[r²SCAN] interstitial F at the Si-terminated CoSi2(111)/Ti(0001) coincidence interface, lowest-energy site, 1 solute atom per 0.86 nm², 7:12 coincidence of surface unit cells, 10.9° in-plane rotation, Ti strained by -2.2% and -2.2% (remark: an idealized interface, with no sites tried inside the Ti; the partner has distorted; the host has moments that may be an artifact; the interface was relaxed in a higher electronic state): distance from the F solute to the nearest Ti atom = 2.21 Å, atomic magnetic moment of the F solute, Hirshfeld partitioning = 0.01 μ_B, V_Voronoi of the F solute = 11.5 Å3
[r²SCAN] interstitial F at the coincidence interface of tetragonal MoSi2(110) with Ti-terminated TiN(111), most stable site, one solute atom per 0.71 nm², matched at 4:9 surface cells, rotated by 0.1°, TiN strained by 0.9% and 0.6% (remark: an idealized interface, with no sites tried inside the TiN): distance from the F solute to the nearest Ti atom = 2.01 Å, distance from the F solute to the nearest Mo atom = 2.08 Å, distance from the F solute to the nearest N atom = 2.52 Å, distance from the F solute to the nearest Si atom = 2.56 Å, Bader charge on the F solute atom = -0.82 e, V_Voronoi of the F solute = 10.0 Å3